Calculated properties

Fe1 Ir2 [No. 12], (100)-oriented surface, 18.6 Å thick layer by HSE12s (remark: not the ground state; doubtful: it includes the strain energy of another functional's geometry) -> specific surface energy 2.68 J m-2
Pt1 Ru1 Ta2 [No. 12] by AM05 (remark: doubtful: it includes the strain energy of another functional's geometry) -> formation energy -0.44 eV per atom
La5Y3Bi4As2Te2 [Cm] by HSEsol -> computed E_g 0.00 eV
ZrTi4Ir [C2/m] by HSE06 -> computed E_g 0.00 eV
Co1 F16 Mg4 Ni1 Zn2 [No. 2] by PBEsol -> total magnetic moment per atom 0.21 μB/atom
Hf1 In1 Pd2, (110) slab, thickness ≈ 10 Å, Sn substituted for the outermost In by r²SCAN -> density of states N(E) averaged over approximately E_F ± 0.2 eV 0.486 states/eV per atom
distrontium cuprate (Sr2CuO3) [No. 71], aluminum atom occupying a copper lattice site, 1/5 substitution by N12 (remark: doubtful: it includes the strain energy of another functional's geometry) -> substitution energy E_sub -3.58 eV
Ac1 Na1 Te2 [No. 166], neutral lithium interstitial, calculated in a cell of 28 atoms by r²SCAN -> maximum displacement of a host atom from its unrelaxed position 0.321 Å
Cd2GeSe4 [I-42m], (101) surface, 15.7 Å film by PBEsol -> IP 5.83 eV
Sr2IrPt3Al4 [C222], Zn substituting for Pt (4-fold site), 1 in 9 by r²SCAN -> density of states N(E) averaged over approximately E_F ± 0.4 eV 0.467 states/eV per atom
Au2 Ge2 Sc1 Y1 [No. 156] by HSE06 -> density of states N(E) averaged over approximately E_F ± 0.2 eV 0.241 states/eV per atom
4Hb-tantalum diselenide [No. 194], antimony atom occupying a selenium lattice site (site 2 of 2), 1/32 substitution by r²SCAN+SOC (remark: doubtful: it includes the strain energy of another functional's geometry) -> substitution energy E_sub 2.20 eV
Ir4 Ni1 [No. 12], manganese atom occupying an iridium lattice site, 1/24 substitution by r²SCAN (remark: doubtful) -> substitution energy E_sub -1.03 eV
Cu1 Ti1 W1, (100) slab, film thickness ~8 Å, plane indexed on the ordered lattice, Ni replacing the outermost Cu atoms by r²SCAN -> vacuum work function 3.88 eV
cesium hexafluoroscandate (Cs3ScF6) [No. 225] by r²SCAN -> formation energy -3.54 eV per atom
TiNb4Ge3 [I4/mcm] by HSE12s -> computed E_g 0.00 eV
Cl1 Cs1 F6 [No. 148], neutral lithium interstitial, calculated in a cell of 24 atoms by mTASK -> total magnetization of the cell 1 μB, largest atomic spin magnetic moment 0.463 μB
Y4ZnSe3 [I4/mmm], neutral Se vacancy (site 1 of 2), 32-atom cell by r²SCAN -> average outward breathing displacement of the defect's nearest neighbours -0.012 Å, maximum displacement of a host atom from its unrelaxed position 0.082 Å
Br4 Cl4 Mg1 Na4 Zn1 [No. 71] by PBEsol -> ΔH_mix relative to Na2MgCl2Br2 (Cmmm) and Na2ZnCl2Br2 (Cmmm) 0.690 meV per atom
Au2 N1 Sr4 [No. 139], (100)-oriented surface, 10.1 Å thick layer by PBEsol (remark: doubtful) -> density of states N(E) averaged over approximately E_F ± 0.2 eV 0.486 states/eV per atom
Ta3Nb2TiC6 [P-1], neutral Ti-on-Ta antisite (site 2 of 2), 24-atom cell, from the pure elements by r²SCAN -> energy of formation -0.71 eV
La4 S1 Se5 [No. 71], (100)-oriented surface, 8.6 Å thick layer by PBEsol -> specific surface energy 0.74 J m-2
Br5 Cs2 I1 Ti1 [No. 107], neutral missing titanium atom, 36 atoms per supercell, pure elements as reference by GAM -> energy of formation 4.87 eV
Ag4Al3 [P1], neutral B interstitial, 28-atom cell, Al-rich by HSE06 (remark: doubtful: it includes the strain energy of another functional's geometry) -> energy of formation 1.11 eV
Au4 Cu5 Pt1 [No. 123] by HSE06 -> computed E_g 0.00 eV
Hf1 Mg1 O6 Y2 [No. 146], sulfur atom occupying an oxygen lattice site (site 1 of 2), 1/24 substitution by PBEsol (remark: doubtful: two programs disagree under PBEsol) -> substitution energy E_sub 4.07 eV
KHBr2 [P63/mmc], (11-20) surface, 12.8 Å film by r²SCAN+rVV10 -> IP 6.53 eV
GdAg2 [I4/mmm] by r²SCAN -> total magnetic moment per atom 2.43 μB/atom
Al2 Ga1 Li3 O6 [No. 8] by MACE-MPA-0 (machine-learned potential) -> V/N 10.7 Å^3/atom
Fe3 Pt3 V2 [No. 21] by r²SCAN (remark: doubtful: it includes the strain energy of another functional's geometry) -> ΔH_mix relative to VPt3 (I4/mmm) and VFe3 (I4/mmm) -138.0 meV per atom
Cu4 In3 O8 Sc1 [No. 10], sulfur atom occupying an oxygen lattice site (site 2 of 4), 1/16 substitution by HSE06 -> computed widest band gap in the vicinity of the Fermi level 1.831 eV, computed energy gap between occupied and unoccupied states 1.831 eV
Pb6Se5 [C2/m], (010) surface, 19.0 Å film by MACE-MPA-0 (machine-learned potential) -> specific surface energy 0.25 J m-2